According to DFT-PBEsol, tetragonal TaTiC₂ (P4/mmm) has a bulk elastic modulus of 309 GPa.
According to MACE-MPA-0+D3(BJ) (machine-learned potential), tetragonal Li₃AgH₈N₄ (I-4) (+3% biaxial strain in (001), no Poisson relaxation) has a strain energy of 3.254 meV atom⁻¹ and an average of the two in-plane principal stresses (tension taken as positive) of 1.832 GPa.
At the DFT (r2SCAN) level, tetragonal Ta₂HfC₃ (I4/mmm) shows a cell volume per atom of 12 Å3/atom.
According to DFT-PBEsol, trigonal Sn₃N₄ (tin nitride) (P31c) (remark: without LO-TO splitting) has a top zone-centre optical mode of 753 cm^-1.
According to DFT (LDA), tetragonal TiTaO₄ (P-42₁m) has a net spin moment of 0.1 μB/atom.
At the DFT-PBE level, cubic Ti₄CuLiS₈ (F-43m) (+1% [111] uniaxial strain) shows a theoretical bandgap energy of 0.0 eV.
According to DFT-PBEsol, cubic HfNF (F-43m) (-2.4% [111] uniaxial strain) has an a of 5.120 Å, a mass per unit volume of 10.48 g cm⁻³, an average distance from each atom to its closest neighbor of 2.177 Å, a distance from hafnium to the closest atom in its first coordination shell of 2.159 Å, a longest Hf–X distance (X = first-shell neighbor) of 2.236 Å and an avg. transverse strain εT of 0.991 %.
At the DFT-PBE level, Fe3GaB (Pm-3m) (spins alternating (111) planes) shows a net spin moment of 0.0 μB/atom.